Computed values

| compound | space group | system | theory | result |
|---|---|---|---|---|
| RuTe₄Zr₄ | I4/m, no. 87 | spin polarization neglected | r2SCAN | mass density 7.31 g cm⁻³; crystal binding energy relative to isolated atoms 5.08 eV atom⁻¹; DOS at the Fermi level 0.728 per eV per atom |
| Cu₂HgSSnTe₃ | Cm, no. 8 | - | r2SCAN+rVV10 | mass density 6.52 g cm⁻³; energy relative to the most stable decomposition products 36 meV/atom; crystal binding energy relative to isolated atoms 3.06 eV atom⁻¹ |
| PdSr | Cmcm, no. 63 | - | PBEsol | mass density 6.17 g cm⁻³; energy relative to the most stable decomposition products 2 meV/atom; DOS at the Fermi level 0.26 per eV per atom |
| double perovskite Ca₂MnO₆W | - | - | r2SCAN+U | mass density 5.72 g cm⁻³; energy relative to the most stable decomposition products -17 meV/atom |
| NiO₄₈Sc₇W₁₂ | P1, no. 1 | - | r2SCAN | mass density 4.54 g cm⁻³; energy relative to the most stable decomposition products 24 meV/atom; crystal binding energy relative to isolated atoms 6.56 eV atom⁻¹ |
| NdRbSe₃Zn | Cmcm, no. 63 | - | r2SCAN | mass density 4.84 g cm⁻³; energy relative to the most stable decomposition products 8 meV/atom |
| LaGaOSe2 | Pca21 | - | r2SCAN | mass density 5.76 g cm⁻³; energy relative to the most stable decomposition products -12 meV/atom; crystal binding energy relative to isolated atoms 4.99 eV atom⁻¹ |
| Na₃O₁₂Si₃SnTa | Cc, no. 9 | - | r2SCAN+rVV10 | mass density 4.20 g cm⁻³; energy relative to the most stable decomposition products 31 meV/atom; crystal binding energy relative to isolated atoms 5.90 eV atom⁻¹ |
| GaITb | P3̄m1, no. 164 | - | optB86b-vdW | mass density 6.88 g cm⁻³; energy relative to the most stable decomposition products -67 meV/atom; DOS at the Fermi level 0.23 per eV per atom |
| CaGa(HPO₄)(PO₄)·2H₂O | P2₁, no. 4 | - | r2SCAN+rVV10 | mass density 2.73 g cm⁻³; energy relative to the most stable decomposition products 29 meV/atom; crystal binding energy relative to isolated atoms 4.80 eV atom⁻¹ |
| O₄₀Pd₇Se₁₆Sr | P1̄, no. 2 | - | HSE06+D3 | mass density 4.84 g cm⁻³ |
| SrNiIn4 | Pmma | - | r2SCAN | mass density 7.02 g cm⁻³; energy relative to the most stable decomposition products 51 meV/atom; crystal binding energy relative to isolated atoms 3.03 eV atom⁻¹; DOS at the Fermi level 0.39 per eV per atom |
| AgIrS₂ | R3̄m, no. 166 | - | r2SCAN | mass density 7.71 g cm⁻³; energy relative to the most stable decomposition products -4 meV/atom; crystal binding energy relative to isolated atoms 4.36 eV atom⁻¹ |
| Cd₂HgTe₃ | Cc, no. 9 | - | r2SCAN+rVV10 | mass density 6.45 g cm⁻³; energy relative to the most stable decomposition products 4 meV/atom; crystal binding energy relative to isolated atoms 2.20 eV atom⁻¹ |
| La2Pd4Al3 | Cmce | - | PBEsol | mass density 7.72 g cm⁻³; energy relative to the most stable decomposition products 20 meV/atom; DOS at the Fermi level 0.64 per eV per atom |
| YZr2N3 | P-3m1 | - | r2SCAN | mass density 6.79 g cm⁻³; energy relative to the most stable decomposition products 10 meV/atom; crystal binding energy relative to isolated atoms 6.94 eV atom⁻¹; DOS at the Fermi level 0.26 per eV per atom |